First-principles data

When P_Se (site 1 of 3) in Sn4ZrS7Se3 (space group P3m1) (1 in 9) is calculated with rVV10, the substitution energy is 1.70 eV.
When Hg2Cd2SSe3 (space group Amm2) is calculated with SCAN+rVV10, the formation energy is -0.43 eV per atom.
We ran rVV10 on a neutral H vacancy in LiOH (space group P4/nmm) (24-atom cell, from the pure elements) and found that its formation energy is 2.98 eV.
We ran r²SCAN on Hf4ZrCu (space group P4/mmm) and found that its volume is 20.6 Å³ per atom.
When Bi substituting for Te in Cu3NbS2Te2 (space group Cmm2) (1 in 8) is calculated with HSE06 (remark: doubtful: it includes the strain energy of another functional's geometry), the substitution energy is 2.16 eV.
We ran r²SCAN on Ba_Ca in NiCaAsN (space group P4/nmm) (1 in 8) and found that its lattice constant a is 3.740 Å, its lattice constant c is 8.690 Å, its mean distance from the doped site to its 5 nearest neighbours is 2.745 Å and its change in volume per atom is 2.965 %.
When Hf_Zr (site 2 of 2) in V2Zr3C5 (space group R-3m) (1 in 12) is calculated with r²SCAN (remark: doubtful: the cells may differ in a second way, such as a distortion that only some of them made, so their differences needn't come from the stated change), the lattice constant a is 3.199 Å, the lattice constant c is 38.44 Å and the change in volume per atom is -0.042 %.
When Sb_Sn (next to 6 Au, 2 In and 2 Pd) in Sn2InAu4Pd (space group Pm) (1 in 8) is calculated with PBEsol, the lattice constant a is 5.387 Å, the lattice constant b is 4.961 Å, the lattice constant c is 5.972 Å and the change in volume per atom is 2.820 %.
When AlMnSi (space group P4/nmm) is calculated with MACE-MPA-0 (machine-learned potential), the elastic constant C44 is 49.33 GPa, the Poisson's ratio (Hill average) is 0.303, the longitudinal speed of sound in a polycrystal is 6.620 km/s, the transverse speed of sound in a polycrystal is 3.521 km/s and the elastic Debye temperature is 485.9 K.
We ran r2SCAN+rVV10 on Ir_Ta (6-fold site) in TaN (space group P-62m) (1 in 18) and found that its density of states within about 0.4 eV of the Fermi level is 0.132 states/eV per atom.
When Na_Cu in delafossite InCuO2 (space group R-3m) (1 in 13) is calculated with r2SCAN+D3(BJ)-ATM, the substitution energy is -1.52 eV.
We ran r²SCAN on Zn2Si33C35 (space group R3) (far pair) and found that its lattice constant a is 8.180 Å, its lattice constant c is 37.95 Å and its shortest distance between the two Zn atoms is 4.972 Å.
When Fe2RuZr3 (101) (space group P4/mmm) (6.0 Å film) is calculated with HISS, the magnetic moment is 0.53 μB per atom.
We ran HISS on a neutral Rh vacancy (next to 2 Ga, 8 Rh and 2 V) in VRh6Ga (space group P4/mmm) (32-atom cell) and found that its density of states within about 0.4 eV of the Fermi level is 0.497 states/eV per atom.
When CuPt3Y2 (space group P63/mmc) is calculated with PBEsol (remark: without LO-TO splitting), the highest zone-center phonon is 257 cm⁻¹.
We ran PBEsol+DMFT on Ni4Co2FeMn (space group P-4m2) and found that its largest lasting moment of a d shell in the paramagnet is 3.377 μB and its largest instantaneous moment of a d shell is 3.577 μB.
We ran PBEsol on the (100) surface of CaSnO3 (space group Pnma) (11.4 Å film) and found that its surface energy is 1.35 J/m².
When Ni4CoFe (110) (space group Pmm2) (8.0 Å film) is calculated with r²SCAN, the surface energy is 2.20 J/m².
When Na2CdBr2Cl2 (space group Cmmm) is calculated with SCAN+rVV10 (remark: doubtful), the hole mass (harmonic mean over directions) is 1.108 m_e.
When Mo5Ta (10-10) (space group P-3m1) (11.6 Å film) is calculated with r2SCAN+D3(BJ)-ATM+SOC (remark: doubtful: it includes the strain energy of another functional's geometry), the surface energy is 3.51 J/m².
We ran r2SCAN+D3(BJ)-ATM on In substituting for Al in Ca3Al2Si2 (space group C2/m) (1 in 10) (remark: doubtful: it includes the strain energy of another functional's geometry) and found that its substitution energy is 0.03 eV.
We ran HSE06 on CoZrSi (space group Cmcm) and found that its calculated band gap is 0.00 eV.
We ran HSE03 on K2RbI3 (11-20) (space group P-3m1) (12.6 Å film) (remark: doubtful: it includes the strain energy of another functional's geometry) and found that its surface energy is 0.17 J/m².
We ran PBEsol on In2Ti6N (111) (space group Fm-3m) (14.3 Å film) and found that its surface energy is 1.87 J/m².